Q: What does r2SCAN+U give for Li2CuVO4 [#7] (element: Li)?
A: The average lithium binding energy is 3.83 eV, the average potential vs. Li metal for complete Li removal is 3.83 V, the volume expansion on Li insertion, relative to the empty host is 7.5 %, the E_hull of the fully Li-depleted phase (that phase excluded from the hull) is 130 meV per atom and the theoretical specific energy as a cathode material for lithium batteries is 1068 Wh/kg.

Q: What does r2SCAN+U give for Li2Ni5MnO8 [Cmcm] (element: Li)?
A: The average lithium binding energy is 3.69 eV, the average potential vs. Li metal for complete Li removal is 3.69 V, the volume expansion on Li insertion, relative to the empty host is 1.8 %, the E_hull of the fully Li-depleted phase (that phase excluded from the hull) is 51 meV per atom and the largest strain induced by complete lithium deinsertion is 1.1 %.

Task: estimate the DFT-HSE06 result for Li2NiP4O12 [P-1] (element: Li).
Answer: average lithium binding energy 5.90 eV, average potential vs. Li metal for complete Li removal 5.90 V, volume expansion on Li insertion, relative to the empty host 12.7 %, E_hull of the fully Li-depleted phase (that phase excluded from the hull) 141 meV per atom and calculated bandgap after full lithium extraction 2.58 eV